Computed values

Crystal; Symmetry; Functional; Result
monoclinic Cs2Hg3I6Br2; Cm; DFT-HSE06; theoretical minimum direct band gap 2.84 eV
tetragonal ordered Hg0.5Cd0.5Se; I-42d; r2SCAN+rVV10; "density ρ 6.81 g/cm³; decomposition energy (negative if stable) 17 meV/atom; atomisation energy per atom 2.34 eV atom⁻¹"